DFT results

formula & space group & method & volume [Å³/atom] \\
\hline
RaCd₂₆S₂₇ & Fm-3m & r2SCANh & 21 \\